DFT results

compound & space group & method & energy separation of the spin-split valence bands [meV] & spin-splitting parameter α of the valence band [eV Å] & energy separation of the spin-split conduction bands [meV] & conduction-band spin-splitting constant α [eV Å] \\
\hline
triclinic Al$_2$K$_2$O$_9$P$_2$ & P-1 & r2SCAN+SOC & 0.00 & 0.00 & 0.00 & 0.00 \\